[r²SCAN] AlAu in Pnma, Ag incorporated on the Au sublattice, 6.25% Ag (remark: doubtful: the cells may differ in a second way, such as a distortion that only some of them made, so their differences needn't come from the stated change): density of states N(E) averaged over approximately E_F ± 0.4 eV = 0.230 states/eV per atom
[HSEsol] Pd2InO4 in C2/c, Sn substituting for In, 1 in 4: density of states N(E) averaged over approximately E_F ± 0.4 eV = 0.128 states/eV per atom
[HISS] ZnPd₂Pt₅ in Pbam: density of states N(E) averaged over approximately E_F ± 0.4 eV = 0.674 states/eV per atom
[GGA-PBEsol] SnTi₃C in C2/m, W incorporated on the Ti sublattice (site 2 of 2), 1 in 18: density of states N(E) averaged over approximately E_F ± 0.4 eV = 0.943 states/eV per atom
[WC] CuAgHf in P4/mmm: density of states N(E) averaged over approximately E_F ± 0.4 eV = 0.475 states/eV per atom
[r²SCAN] Pd13Al9 in P-3m1, Au substituting for Pd (site 1 of 4), 1 in 26: density of states N(E) averaged over approximately E_F ± 0.4 eV = 0.287 states/eV per atom
[r2SCAN+rVV10] NiIrSr₂ in R3m, neutral Sr interstitial, 28-atom cell: density of states N(E) averaged over approximately E_F ± 0.4 eV = 1.014 states/eV per atom
[MVS] IrFe₃ in P4/mmm, neutral H in an interstitial position, 32-atom cell: density of states N(E) averaged over approximately E_F ± 0.4 eV = 0.382 states/eV per atom, spin polarization near E_F = -37.76 %, total magnetic moment per cell = 77.08 μ_B, max. atomic spin moment m_s = 3.054 μ_B
[HSE06] AlRu₂Si in P4/mmm, Cu incorporated on the Ru sublattice, 1 in 16: density of states N(E) averaged over approximately E_F ± 0.4 eV = 0.177 states/eV per atom
[r2SCAN+rVV10] Pd₅Ti₃ in P4/mmm: density of states N(E) averaged over approximately E_F ± 0.4 eV = 0.699 states/eV per atom
[HSE06] Hf3PdNiSi3 in Amm2, neutral Pd-on-Hf antisite (next to 6 Hf, 4 Pd and 5 Si), 48-atom cell: density of states N(E) averaged over approximately E_F ± 0.4 eV = 0.317 states/eV per atom
[r2SCAN-L] Zr₃MgN in Cmcm: density of states N(E) averaged over approximately E_F ± 0.4 eV = 0.655 states/eV per atom
[HSE06] Cr3Si-type SnMo₃, Y incorporated on the Mo sublattice, 1 in 24: density of states N(E) averaged over approximately E_F ± 0.4 eV = 0.443 states/eV per atom
[r2SCAN+D3(BJ)] TiMoS3Te in P3m1: density of states N(E) averaged over approximately E_F ± 0.4 eV = 0.382 states/eV per atom
[r2SCAN+SOC] Ca6Pd5Ag in Cmmm: density of states N(E) averaged over approximately E_F ± 0.4 eV = 0.318 states/eV per atom
[GGA-PBEsol] Sc6AlSn in P4/mmm, neutral Al-on-Sc antisite (next to 8 Sc and 4 Sn), 32-atom cell: density of states N(E) averaged over approximately E_F ± 0.4 eV = 1.315 states/eV per atom